First-principles data

1. hydroxylated α-Al2O3(0001), with 15.3 bridging OH per nm², Al atom (in AlCl; bonded to Cl, and to 3 O of the surface) of the adsorbed product of the step O-H* + O-AlMeCl* → (O)2AlCl* + CH4 (earlier: AlMe2Cl monomer binds at O-H and loses Me as CH4), coverage 0.73 per nm²: PBEsol ΔSCF on r²SCAN+rVV10 geometries (remark: not checked against measurements; the product may have lower forms) core-level Al 2p3/2 binding-energy shift (relative to Al bonded to 2 C and Cl in gaseous AlMe2Cl) -2.51 eV
2. clean (110)-oriented NiAl surface, surface Al atom (bonded to 6 Ni and 2 Al, and to N of the adsorbate; 0.2 Å above the adsorbate-free surface's top heavy atom) beside intact adsorbed N2H4, areal coverage of 1.08 per square nanometer: RPBE ΔSCF on r²SCAN+rVV10 geometries (remark: its lab check passed, but had no case like this) core-level Al 2p3/2 binding-energy shift (relative to the substrate's own line) 0.25 eV
3. bare AlN(10-10), surface Al atom (bonded to 3 N, and to Cl of the adsorbate; level with the adsorbate-free surface's top heavy atom; one of 2 alike) beside intact adsorbed AlCl3, coverage 1.08 per nm²: HSE06 ΔSCF on r²SCAN+rVV10 geometries (remark: its lab check passed, but had no case like this; at best metastable, as a reacted form is lower) core-level Al 2p3/2 binding-energy shift (relative to the substrate's own line) 0.52 eV
4. (101) facet of SiO₂ in the α-cristobalite phase capped with 4.9 F per nm², Al atom (bonded to 2 C and Cl, and to F of the surface) of intact adsorbed AlMe2Cl, areal coverage of 0.61 per square nanometer: r²SCAN ΔSCF on r²SCAN+rVV10 geometries (remark: not checked against measurements) core-level Al 2p3/2 binding-energy shift (relative to Al bonded to 2 C and Cl in gaseous AlMe2Cl) -0.77 eV, initial-state part of the Al 2p3/2 shift (relative to Al bonded to 2 C and Cl in gaseous AlMe2Cl) -0.12 eV, final-state (screening) part of the Al 2p3/2 shift (relative to Al bonded to 2 C and Cl in gaseous AlMe2Cl) -0.65 eV
5. clean (110)-oriented RuAl surface, surface Al atom (bonded to 6 Ru and Al, and to O of the adsorbate; 0.1 Å above the adsorbate-free surface's top heavy atom; one of 2 alike) beside intact adsorbed Si(OEt)4, areal coverage of 1.00 per square nanometer: RPBE ΔSCF on r²SCAN+rVV10 geometries (remark: its lab check passed, but had no case like this; at best metastable, as a reacted form is lower) core-level Al 2p3/2 binding-energy shift (relative to the substrate's own line) 0.57 eV
6. amorphous Si₃N₄ (NH₂: 4.3 nm⁻², NH: 4.3 nm⁻²), Al atom (bonded to 3 Cl, and to N of the surface) of intact adsorbed AlCl3, areal coverage of 0.86 per square nanometer: r²SCAN ΔSCF on r²SCAN+rVV10 geometries (remark: not checked against measurements; one small patch, and a learned potential made the glass; the surface is metastable, as it has a lower form) core-level Al 2p3/2 binding-energy shift (relative to Al bonded to 3 Cl in gaseous AlCl3) -3.84 eV, initial-state part of the Al 2p3/2 shift (relative to Al bonded to 3 Cl in gaseous AlCl3) -2.59 eV, final-state (screening) part of the Al 2p3/2 shift (relative to Al bonded to 3 Cl in gaseous AlCl3) -1.25 eV